{"formula": "4H-SiC", "sg": "P63mc", "case": "Mg on Si's site next to P on C's site, 4H polytype, charge 0, spin 1/2, on the quasi-cubic site of C and the quasi-cubic site of Si, about Cs symmetry, nucleus: Mg with 4 C at 2.03 to 2.53 Å and 1 P at 2.34 Å, part of the defect, 2.13 Å from the atom with the most spin", "xc": "DD-PBE0 on HSE06 geometries", "remark": "the isotropic part lacks core polarization", "²⁵Mg isotropic hyperfine coupling constant [MHz]": 3.12, "anisotropic ²⁵Mg hyperfine coupling constant b (A∥ = a + 2b) [MHz]": -2.98}
{"formula": "MgO", "case": "defect pair of a F-on-O substitution and a F-on-O substitution, charge +1, spin 1/2, about D2h symmetry, nucleus: Mg with 5 O at 2.04 to 2.10 Å and 1 F at 2.19 Å, 3.09 Å from the atom with the most spin, mean of 4 alike", "xc": "hybrid DFT (HSE06)", "remark": "this charge is never the stable one; the isotropic part lacks core polarization", "²⁵Mg isotropic hyperfine coupling constant [MHz]": -10.5, "anisotropic ²⁵Mg hyperfine coupling constant b (A∥ = a + 2b) [MHz]": -0.34}